PET-OMat-S (machine-learned potential) predicts that TiTaW$_{2}$Co$_{12}$ (Amm2, orthorhombic) ((001) plane strained biaxially by -0.75%) has a strain-induced change in total energy of 2.003 meV per atom and an avg. in-plane stress (+ = tension) of -3.701 GPa.

GFN1-xTB (tight binding) predicts that Ge3Si8C (Cm) (-1.5% uniaxial strain along [100]) has a strain-induced change in total energy of 0.842 meV per atom and a σ$_{uniaxial}$ (tensile > 0) of -0.794 GPa.